{"compound": "Au₁₀Ga₂Al₃₃N₃₅", "space_group": "P3m1, no. 156", "system": "wavelength: 555, thickness: 200", "method": "PBEsol", "lowest of the three principal plasma energies [eV]": 0.00, "intermediate principal plasma energy normalized to the largest": 1, "reflectance at 555 nm [%]": 12, "plasmonic FOM (−Re ε/Im ε) at 555 nm": 0.00, "L* colour parameter": 42, "CIE a*": -2}
{"compound": "TaNbN₂", "space_group": "P6₃/mmc, no. 194", "system": "(101̄2) slab", "method": "r2SCAN", "surface formation energy [J/m^2]": 3.0}
{"compound": "NaAs", "space_group": "Immm, no. 71", "method": "r2SCAN", "lowest of the three principal plasma energies [eV]": 1.39, "intermediate principal plasma energy normalized to the largest": 0.21, "solar absorption efficiency of a flat surface [%]": 53, "visible light transmittance of a film 10 nm thick [%]": 71, "plasmonic FOM (−Re ε/Im ε) at 555 nm": 0.00, "reflectance at 555 nm [%]": 48}
{"compound": "AlZr3N2", "space_group": "P63/mmc", "method": "r2SCAN", "average volume per atom [Å³/atom]": 15}
{"compound": "Na4B5C5", "space_group": "Cm", "method": "r2SCAN", "r2SCAN logarithmically averaged phonon energy ħω_log [meV]": 51.5, "clean-limit London penetration depth (r2SCAN) [nm]": 78, "r2SCAN superconducting coherence length in the clean limit [nm]": 6, "r2SCAN superconducting gap anisotropy on the Fermi surface [%]": 177, "λ⟨ω²⟩ (r2SCAN) [meV²]": 5273}
{"compound": "MgZn₄O₅", "space_group": "P3m1, no. 156", "method": "r2SCAN", "magnetic moment [μ_B/atom]": 0.0}
{"compound": "KFePtO₄", "space_group": "P2₁/m, no. 11", "system": "temperature: 300, mass of: Pt, mass: 55.0", "method": "Boltzmann equation in r2SCAN+U, with Pt's mass set to 55", "remark": "without scattering by spins", "κl,avg (300 K, BTE, r2SCAN+U, mass of one element modified) [W m-1 K-1]": 7.39, "largest eigenvalue of the κl tensor at 300 K (Peierls–Boltzmann equation, r2SCAN+U, mass of one species rescaled) [W m-1 K-1]": 11.71, "minimum over directions of the lattice thermal conductivity κl at 300 K from r2SCAN+U Boltzmann transport with mass substitution on one element [W m-1 K-1]": 2.80, "κL,max/κL,min at 300 K with the mass of one element modified (r²SCAN+U, BTE)": 4.18, "directionally averaged lattice thermal conductivity of the isotopically pure crystal at 300 K from the Boltzmann transport equation using r²SCAN+U, with an altered atomic mass for one element [W m-1 K-1]": 7.44, "lattice thermal conductivity along the a axis at 300 K from the Boltzmann transport equation using r²SCAN+U, with the mass of one element altered [W m-1 K-1]": 7.67}
{"compound": "LiMg2AuAs2", "space_group": "I-42d", "system": "(213) surface", "method": "r2SCAN", "surface formation energy [J/m^2]": 0.5}
{"compound": "PbNb₂O₆", "space_group": "C2/c, no. 15", "method": "r2SCAN", "ΔEf [eV atom⁻¹]": -2.6}
{"compound": "Cu6HfTaTe7I", "space_group": "Cm", "method": "Boltzmann equation in r2SCAN+rVV10", "Wigner coherence term as a fraction of the total lattice thermal conductivity at 300 K (r2SCAN, Boltzmann transport) [%]": 4.74, "κL,max/κL,min at 300 K (r2SCAN, BTE)": 1.21, "worst-direction phonon thermal conductivity kph at 300 K (Boltzmann transport, r2SCAN) [W m-1 K-1]": 1.69, "average frequency-normalised phonon linewidth at 300 K (Boltzmann transport, r2SCAN) [%]": 2.70, "mean κ_lat at T = 300 K obtained by solving the phonon Boltzmann equation with r2SCAN force constants [W m-1 K-1]": 1.82}
{"compound": "CuBe₂GaSe₄", "space_group": "I4̄2m, no. 121", "method": "r2SCAN", "B0 [GPa]": 75}
{"compound": "B2 VRu", "method": "PBEsol", "modulus of elasticity in shear [GPa]": 86, "Young's modulus (Y) [GPa]": 234}
{"compound": "Pd₃SnO₈", "space_group": "P2, no. 3", "method": "r2SCAN", "computed E_gap [eV]": 0.4}
{"compound": "Tl₄Ge₇S₃", "space_group": "P3̄m1, no. 164", "method": "HSE06", "computed E_gap [eV]": 0.7}
{"compound": "MgZn₃Se₄", "space_group": "P4̄3m, no. 215", "system": "temperature: 300", "method": "r2SCAN", "r2SCAN BTE lattice thermal conductivity along c at 300 K [W m-1 K-1]": 13.23, "r2SCAN isotope effect P = (κ_pure − κ_nat)/κ_nat on the lattice thermal conductivity at 300 K [%]": 5.4}
{"compound": "PtGeP₂", "space_group": "Pbcn, no. 60", "method": "r2SCANh", "computed Eg^dir [eV]": 0.95, "computed band gap in the presence of spin-orbit coupling [eV]": 0.88, "density ρ [g/cm³]": 8.10, "E_hull (compound itself excluded from the hull) [meV per atom]": 127}
{"compound": "HoTaO₃", "space_group": "Ima2, no. 46", "method": "r2SCAN", "average volume per atom [Å³/atom]": 12}
{"compound": "Ag₂ZnSiTe₄", "space_group": "I4̄, no. 82", "method": "r2SCAN+rVV10", "magnetic moment [μ_B/atom]": 0.0}
{"compound": "Cu₃HgZn₂GaSiTe₈", "space_group": "P222, no. 16", "method": "r2SCAN", "lattice thermal conductivity along the most conductive direction at 300 K (BTE, r2SCAN) [W m-1 K-1]": 3.07, "isotropic average of the lattice thermal conductivity tensor at 300 K without isotopic disorder (phonon Boltzmann equation, r2SCAN meta-GGA) [W m-1 K-1]": 2.98, "four-phonon scattering fraction for heat-carrying modes at 300 K from the Boltzmann transport equation with r2SCAN [%]": 16.2, "cutoff MFP giving half of the total lattice thermal conductivity at 300 K by the BTE with the r2SCAN meta-GGA [nm]": 85.1, "lattice thermal conductivity κa at 300 K from r2SCAN BTE calculations [W m-1 K-1]": 3.07, "lattice thermal conductivity along the b axis at 300 K (BTE, r2SCAN) [W m-1 K-1]": 3.06}
{"compound": "SrMn₂O₃", "space_group": "Immm, no. 71", "system": "element: O", "method": "harmonic phonons (r2SCAN+U, with PBEsol+U's Born charges)", "one-dimensional root-mean-square displacement of oxygen at 0 K from r2SCAN+U [Å]": 0.061, "one-dimensional root-mean-square displacement of oxygen at 298 K from r2SCAN+U [Å]": 0.093}
{"compound": "TlCu2VTe4", "space_group": "Cc", "method": "r2SCAN+rVV10", "average volume per atom [Å³/atom]": 29}
{"compound": "ScZrTc₃Ru", "space_group": "P6₃mc, no. 186", "system": "spin-orbit: if heavy", "method": "anisotropic Eliashberg theory in r2SCAN", "anisotropic Eliashberg Tc with the r2SCAN functional (incl. SOC correction, if any) [K]": 3.2}
{"compound": "TiVO₃", "space_group": "Pna2₁, no. 33", "method": "r2SCAN+U with independent particles and r2SCAN+U's gap, at long wavelengths", "long-wavelength birefringence in the independent-particle approximation": 0.165, "static refractive index in the independent-particle approximation": 2.81}
{"compound": "AuAlGeTe₄", "space_group": "I4̄, no. 82", "system": "temperature: 600, bands: hse06, carriers: holes, doping: 19", "method": "AMSET without the carriers' screening of phonons (r2SCAN's bands fitted to HSE06's, with spin-orbit coupling)", "S (AMSET, p = 10¹⁹ cm⁻³, T = 600 K) [μV K⁻¹]": 326, "AMSET-calculated p-type power factor maximized over carrier concentration at 600 K [μW/(cm K²)]": 22.1, "p-type PF_max (AMSET, best axis, 600 K) [μW/(cm K²)]": 22.8, "AMSET peak σS² along the most favorable axis divided by σS² along the least favorable axis at equal p-type doping and 600 K": 1.1, "maximum p-type thermoelectric figure of merit at 600 K (assumed κL)": 0.66}